{"formula": "MoSi2", "sg": "I4/mmm", "case": "Zn on Mo's site, rich limits set by the pure elements or spontaneous vacancies, ignoring other compounds", "xc": "optB86b-vdW on r2SCAN geometries", "remark": "not checked against measurements; may not be converged with the cell's size", "solution energy (Mo-rich, Zn from bulk Zn) [eV]": 3.76, "solution energy (Si-rich, Zn from bulk Zn) [eV]": 2.39}